Relaxed structures from a DFT study of these cases:
- interstitial F in Ni2Al3 (P-3m1)
- a neutral Al vacancy in Ni2Al3 (P-3m1); the lowest of the inequivalent Al sites
- F trapped at a vacancy of Al in Ni2Al3 (P-3m1); the lowest of the inequivalent Al sites
- a neutral Ni vacancy in Ni2Al3 (P-3m1)
- F trapped at a vacancy of Ni in Ni2Al3 (P-3m1)
- F migration by the interstitial mechanism in Ni2Al3 (P-3m1)

They can include metastable forms, forms that only their symmetry keeps from distorting, and reference structures, such as a clean host or a free molecule. Many lattices were held, and may come from another functional. Learned potentials proposed many of the starting structures, and made any amorphous part.

A supercell (54 Al, 1 F and 36 Ni atoms), relaxed in r2SCAN:
91
Lattice="-6.0015 3.465 -9.7319 -6.0015 -3.465 9.7319 0 6.93 9.7319" pbc="T T T"
Ni -5.933 3.425 -7.385
Al -6.081 3.51 -4.84
Ni -4.009 2.314 -4.159
Ni -8.021 2.282 -4.146
Ni -5.987 5.805 -4.146
Al -6.004 1.164 -3.163
Al -2.001 1.155 -3.173
Al -4.01 4.617 -3.163
Al -10.019 1.122 -3.149
Al -5.982 8.115 -3.149
Al -8.006 2.33 -1.725
Al -4.012 2.316 -1.736
Al -6.021 5.767 -1.725
Ni -2.012 1.161 -0.779
Ni -9.988 1.164 -0.73
Ni -6.006 1.162 -0.728
Ni -8.004 4.62 -0.719
Ni -4.01 4.619 -0.728
Ni -6.002 8.067 -0.73
Al -4.004 0.005 -0.006
Al -6.009 3.469 -0.024
Al -2.006 3.464 -0.006
Ni -7.991 2.308 0.708
Ni -4.026 2.324 0.673
Ni -5.994 5.766 0.708
Al -1.971 1.138 1.55
Al -6.007 1.139 1.696
Al -9.9 1.158 1.68
Al -8.001 4.619 1.712
Al -3.99 4.632 1.696
Al -5.954 7.994 1.68
Al -4.176 2.41 3.148
F -2.571 1.485 3.196
Al -7.986 2.312 3.165
Al -11.864 2.367 3.167
Al -5.996 5.759 3.165
Al -7.983 9.089 3.167
Ni -10.034 1.12 4.132
Ni -5.988 8.13 4.132
Ni -5.969 1.156 4.167
Ni -8.001 4.619 4.158
Ni -3.986 4.591 4.167
Al -7.998 0.003 4.858
Al -9.981 3.466 4.888
Al -6.032 3.482 4.91
Al -7.993 6.91 4.888
Al -4.002 6.925 4.858
Al -4.008 0.01 5.034
Al -2.013 3.466 5.033
Ni -6.017 -1.17 5.583
Ni -8.004 2.3 5.588
Ni -4.071 2.351 5.641
Ni -10.002 5.774 5.576
Ni -5.994 5.782 5.588
Ni -1.996 5.795 5.583
Al -2.01 1.16 6.51
Al -6.035 1.156 6.6
Al -8.002 4.62 6.581
Al -4.018 4.648 6.6
Al -5.998 -1.143 8.02
Al -8.022 2.305 8.025
Al -3.987 2.301 8.033
Al -9.98 5.761 8.019
Al -6.007 5.794 8.025
Al -2.009 5.765 8.02
Ni -6.006 1.146 9.03
Ni -7.999 4.617 9.015
Ni -3.996 4.628 9.03
Al -4.002 0.002 9.739
Al -9.993 3.459 9.713
Al -5.999 3.463 9.731
Al -2.003 3.464 9.739
Al -7.993 6.924 9.713
Ni -7.997 2.305 10.443
Ni -4.007 2.313 10.45
Ni -5.995 5.772 10.443
Ni -5.999 -1.208 10.488
Ni -10.022 5.786 10.45
Ni -1.954 5.798 10.487
Al -6.009 1.164 11.442
Al -7.981 4.607 11.435
Al -4.013 4.621 11.442
Al -8.005 2.295 12.893
Al -4.001 2.309 12.89
Al -9.927 5.731 12.898
Al -5.991 5.784 12.893
Ni -6.026 1.117 13.883
Ni -7.99 4.613 13.874
Ni -3.981 4.659 13.883
Al -5.988 3.457 14.575
Al -5.983 3.454 19.313

A supercell (53 Al, 1 F and 36 Ni atoms), relaxed in r2SCAN:
90
Lattice="-6.0015 3.465 -9.7319 -6.0015 -3.465 9.7319 0 6.93 9.7319" pbc="T T T"
Al -6.014 3.471 -4.883
Ni -8.011 2.311 -4.157
Ni -4.063 2.345 -4.219
Ni -6.006 5.78 -4.157
Al -9.997 1.155 -3.156
Al -6.047 1.152 -3.169
Al -8.006 4.621 -3.154
Al -4.018 4.656 -3.169
Al -5.998 8.078 -3.157
F -2.734 1.524 -2.413
Al -8.006 2.316 -1.708
Al -4.136 2.384 -1.711
Al -6.008 5.773 -1.709
Ni -9.994 1.15 -0.712
Ni -5.989 1.16 -0.717
Ni -8.007 4.621 -0.715
Ni -3.998 4.604 -0.719
Ni -5.993 8.077 -0.712
Ni -1.945 1.125 -0.601
Al -10.001 3.464 0.002
Al -8 6.926 0.003
Al -4.013 -0.009 0.083
Al -6.022 3.476 0.061
Al -1.999 3.478 0.075
Ni -8.004 2.306 0.716
Ni -4.006 2.312 0.711
Ni -5.998 5.777 0.716
Al -10.002 1.153 1.709
Al -6.012 1.151 1.717
Al -1.999 1.153 1.741
Al -8.015 4.627 1.714
Al -4.002 4.629 1.716
Al -6 8.084 1.709
Al -8 2.313 3.155
Al -4.012 2.315 3.153
Al -6.004 5.77 3.155
Ni -9.995 1.158 4.141
Ni -6.006 1.163 4.149
Ni -8.005 4.622 4.149
Ni -4.01 4.618 4.148
Ni -6.001 8.076 4.141
Ni -2.004 1.156 4.155
Al -4.001 0.004 4.85
Al -2.004 3.461 4.849
Al -7.99 -0.018 4.881
Al -10.004 3.469 4.858
Al -6.005 3.468 4.873
Al -8.007 6.928 4.857
Al -3.979 6.927 4.875
Ni -5.956 -1.125 5.569
Ni -8.005 2.31 5.582
Ni -4.004 2.312 5.579
Ni -2.003 5.716 5.567
Ni -10.008 5.778 5.582
Ni -5.998 5.781 5.582
Al -6.008 1.143 6.578
Al -8 4.62 6.576
Al -3.994 4.631 6.578
Al -5.974 -1.167 8
Al -7.998 2.305 8.023
Al -4.01 2.315 8.019
Al -9.994 5.77 8.018
Al -5.994 5.775 8.024
Al -1.975 5.751 8.001
Ni -6.007 1.146 9.019
Ni -7.999 4.618 9.015
Ni -3.995 4.63 9.019
Al -9.998 3.459 9.728
Al -5.999 3.464 9.726
Al -11.983 6.917 9.735
Al -7.996 6.928 9.728
Ni -5.998 -1.156 10.439
Ni -4.002 2.31 10.446
Ni -9.994 5.769 10.44
Ni -1.999 5.77 10.439
Ni -7.999 2.319 10.452
Ni -6.01 5.767 10.453
Al -5.993 1.16 11.446
Al -8.002 4.619 11.447
Al -4.002 4.608 11.447
Al -5.994 -1.151 12.884
Al -7.992 2.32 12.892
Al -4.014 2.317 12.894
Al -9.994 5.77 12.868
Al -6.006 5.762 12.892
Al -2.001 5.765 12.884
Ni -5.998 1.163 13.88
Ni -8.01 4.624 13.891
Ni -4.008 4.612 13.881
Al -6.045 3.489 14.701

A supercell (53 Al, 1 F and 36 Ni atoms), relaxed in r2SCAN:
90
Lattice="-6.0015 3.465 -9.7319 -6.0015 -3.465 9.7319 0 6.93 9.7319" pbc="T T T"
Al -6.023 3.476 -4.905
Ni -8.009 2.307 -4.155
Ni -4.088 2.357 -4.211
Ni -6.003 5.774 -4.151
Al -10.007 1.154 -3.15
Al -6.024 1.162 -3.166
Al -8.004 4.62 -3.15
Al -4.006 4.594 -3.153
Al -6.026 8.095 -3.153
Al -3.986 2.234 -1.767
Al -8.002 2.307 -1.71
Al -5.993 5.78 -1.718
Ni -9.992 1.155 -0.71
Ni -5.974 1.153 -0.713
Ni -8 4.621 -0.718
Ni -3.991 4.605 -0.724
Ni -6.008 8.099 -0.724
Ni -1.901 1.208 -0.51
Al -11.972 -0.011 0.029
Al -7.992 0.003 -0.009
Al -9.996 3.468 0.007
Al -6.001 3.467 -0.004
Al -4.002 6.928 -0.005
Al -4.019 -0.01 0.187
Ni -7.994 2.311 0.714
Ni -4.001 2.313 0.693
Ni -6.001 5.776 0.707
Al -9.99 1.16 1.713
Al -6.027 1.164 1.722
Al -8.001 4.62 1.71
Al -4.003 4.621 1.705
Al -6.002 8.083 1.705
Al -1.988 1.162 1.783
Al -6.003 5.774 3.148
Al -8.009 2.31 3.162
Al -4.021 2.312 3.15
Ni -9.994 1.162 4.146
Ni -4.011 4.62 4.138
Ni -6.007 8.077 4.137
Ni -6.018 1.153 4.155
Ni -2.012 1.15 4.163
Ni -8.003 4.619 4.151
Al -2.002 3.444 4.829
Al -4.008 -0.003 4.855
Al -10.002 3.465 4.884
Al -6.006 3.463 4.863
Al -8.006 6.927 4.862
Al -3.983 6.942 4.878
Al -8.01 -0.044 4.952
Ni -2.004 5.681 5.523
Ni -5.967 -1.135 5.583
Ni -8.003 2.304 5.583
Ni -4.007 2.307 5.578
Ni -10.007 5.776 5.583
Ni -5.997 5.778 5.577
Al -6.003 1.152 6.582
Al -7.992 4.625 6.578
Al -4.005 4.602 6.567
F -2.769 7.673 7.476
Al -5.988 -1.146 8.014
Al -8.003 2.316 8.018
Al -4.004 2.313 8.022
Al -9.997 5.771 8.017
Al -5.98 5.788 8.026
Al -2.055 5.835 7.966
Ni -5.996 1.163 9.022
Ni -7.998 4.622 9.015
Ni -3.988 4.647 9.018
Al -5.994 3.472 9.723
Al -1.998 3.466 9.726
Al -7.995 0.031 9.765
Ni -7.996 2.323 10.445
Ni -3.995 2.316 10.445
Ni -9.989 5.773 10.445
Ni -1.998 5.773 10.425
Ni -5.988 -1.148 10.459
Ni -6.019 5.765 10.464
Al -5.991 1.163 11.445
Al -8.003 4.62 11.45
Al -4.006 4.594 11.454
Al -5.976 -1.141 12.892
Al -7.997 2.318 12.873
Al -4.004 2.303 12.894
Al -9.992 5.775 12.873
Al -6.014 5.769 12.9
Al -2.009 5.756 12.882
Ni -5.99 1.159 13.877
Ni -8.007 4.617 13.898
Ni -4.012 4.607 13.886
Al -6.043 3.48 14.684

A supercell (53 Al, 1 F and 36 Ni atoms), relaxed in r2SCAN:
90
Lattice="-6.0015 3.465 -9.7319 -6.0015 -3.465 9.7319 0 6.93 9.7319" pbc="T T T"
Al -4.105 2.365 -6.582
Al -6.033 3.483 -4.866
Ni -7.998 2.304 -4.148
Ni -4.107 2.371 -4.127
Ni -5.995 5.774 -4.149
Al -9.987 1.169 -3.152
Ni -2.01 1.16 -3.236
Al -6.005 8.063 -3.151
Al -6.041 1.169 -3.131
Al -7.997 4.616 -3.15
Al -4.033 4.646 -3.132
Al -3.877 2.237 -1.757
Al -8.015 2.312 -1.704
Al -6.011 5.782 -1.704
Ni -5.999 1.149 -0.709
Ni -10.02 1.159 -0.73
Ni -8 4.618 -0.713
Ni -3.996 4.617 -0.71
Ni -6.014 8.096 -0.73
Ni -2.008 1.157 -0.645
Al -8.013 0.009 -0.021
Al -4.008 -0.004 0.036
Al -0.007 0.003 0.001
Al -5.994 3.459 -0.042
Al -2.002 3.469 0.035
Al -4.015 6.932 -0.023
Ni -8.005 2.313 0.713
Ni -4.011 2.314 0.708
Ni -6.007 5.774 0.713
Al -9.992 1.16 1.699
Al -6.022 1.198 1.703
Al -1.998 1.152 1.731
Al -7.997 4.616 1.714
Al -4.05 4.615 1.703
Al -6.003 8.071 1.699
Al -5.807 -1.049 3.141
Al -1.998 5.549 3.14
Al -8.011 2.291 3.169
Al -4.009 2.314 3.162
Al -5.989 5.791 3.17
Ni -8.001 4.619 4.145
Ni -9.966 1.115 4.163
Ni -6.035 1.131 4.16
Ni -2.001 1.155 4.153
Ni -3.998 4.66 4.161
Ni -5.952 8.073 4.165
Al -6 3.463 4.848
Al -3.967 0.017 4.893
Al -1.998 3.426 4.895
Al -10.002 3.46 4.854
Al -7.998 6.93 4.855
Al -8.008 -0.092 5.163
Al -3.926 6.979 5.168
Ni -5.933 -1.113 5.549
Ni -7.999 2.302 5.584
Ni -4.004 2.312 5.588
Ni -2.004 5.691 5.551
Ni -10.017 5.784 5.57
Ni -5.994 5.775 5.586
Al -8.002 4.618 6.548
Al -5.973 1.174 6.593
Al -4.006 4.584 6.594
Al -6.138 -1.225 7.953
Al -8.004 2.294 8.019
Al -3.99 2.302 8.029
Al -10.019 5.784 7.994
Al -5.992 5.782 8.02
Al -2.01 5.927 7.954
Ni -8.007 4.62 8.938
Ni -6.01 1.143 9.015
Ni -3.997 4.631 9.016
Al -4.01 -0.01 9.696
Al -5.984 3.452 9.687
Al -1.998 3.476 9.696
Ni -5.993 -1.157 10.435
Ni -3.992 2.304 10.442
Ni -10.024 5.786 10.409
Ni -1.996 5.767 10.434
Ni -7.999 2.322 10.477
Ni -6.016 5.761 10.48
Al -7.972 4.598 11.236
Al -5.95 1.147 11.427
Al -3.968 4.579 11.427
Al -5.987 -1.148 12.889
Al -4.003 2.311 12.896
F -8.482 4.842 12.916
Al -1.999 5.759 12.89
Ni -6 1.19 13.882
Ni -4.027 4.601 13.882
Al -6.101 3.522 14.815

A supercell (54 Al, 1 F and 35 Ni atoms), relaxed in r2SCAN:
90
Lattice="-6.0015 3.465 -9.7319 -6.0015 -3.465 9.7319 0 6.93 9.7319" pbc="T T T"
Al -6.003 3.467 -5.024
Ni -7.976 2.314 -4.159
Ni -5.982 5.737 -4.159
Al -10.003 1.149 -3.163
F -4.003 2.821 -3.19
Al -7.994 4.622 -3.163
Al -6.003 8.082 -3.159
Al -8.03 2.343 -1.705
Al -6.011 5.773 -1.701
Al -4.001 2.268 -1.508
Ni -10.003 1.16 -0.718
Ni -5.989 1.157 -0.748
Ni -2.014 1.157 -0.748
Ni -8.002 4.622 -0.715
Ni -4.002 4.645 -0.682
Ni -6.002 8.079 -0.711
Al -10.003 3.465 0.018
Al -6.003 3.476 0.012
Al -8 6.927 0.014
Al -4.002 6.942 0.018
Ni -7.996 2.309 0.705
Ni -6 5.783 0.725
Ni -4.001 2.314 0.789
Al -10.003 1.14 1.706
Al -6.008 1.154 1.708
Al -1.995 1.154 1.709
Al -7.999 4.629 1.706
Al -4.001 4.631 1.732
Al -5.99 8.099 1.724
Al -7.992 2.334 3.136
Al -4.002 2.311 3.175
Al -6.007 5.768 3.154
Ni -10.003 1.215 4.112
Ni -5.985 1.161 4.146
Ni -2.018 1.161 4.146
Ni -7.997 4.61 4.148
Ni -4.002 4.617 4.162
Ni -6.022 8.077 4.166
Al -8.001 0.002 4.708
Al -10.003 3.49 4.839
Al -8.028 6.911 4.815
Al -4.002 6.958 4.787
Al -4.001 -0.007 4.887
Al -6.008 3.463 4.88
Al -1.995 3.463 4.88
Ni -6.028 -1.151 5.573
Ni -8.022 2.271 5.573
Ni -4.002 2.308 5.587
Ni -10.002 5.772 5.577
Ni -5.986 5.787 5.583
Ni -2.017 5.787 5.582
Al -6.011 1.157 6.569
Al -10.003 1.276 6.582
Al -8.001 4.617 6.574
Al -4.002 4.61 6.575
Al -6.195 7.968 6.588
Al -5.975 -1.122 8.027
Al -7.993 2.307 8.031
Al -4.002 2.303 8.02
Al -5.989 5.728 8.034
Al -2.015 5.728 8.034
Al -10.003 5.771 8.02
Ni -6.002 1.156 9.017
Ni -8.002 4.614 9.021
Ni -4.002 4.611 9.02
Al -8.001 0.011 9.745
Al -6.005 3.462 9.747
Al -8.004 6.93 9.72
Al -4.002 6.911 9.77
Ni -6.009 -1.157 10.437
Ni -4.001 2.306 10.447
Ni -6.007 5.777 10.444
Ni -1.996 5.778 10.444
Ni -8.004 2.318 10.457
Ni -10.004 5.78 10.454
Al -6.005 1.164 11.438
Al -4.001 4.605 11.437
Al -8.015 4.634 11.456
Al -6.013 -1.13 12.868
Al -7.997 2.303 12.886
Al -4.001 2.301 12.879
Al -5.975 5.773 12.873
Al -2.028 5.773 12.873
Al -10.003 5.781 12.957
Ni -6.007 1.145 13.88
Ni -7.982 4.612 13.898
Ni -4.001 4.624 13.876
Al -5.976 3.446 14.547
Al -7.808 4.503 16.319
Al -6.001 3.465 19.452
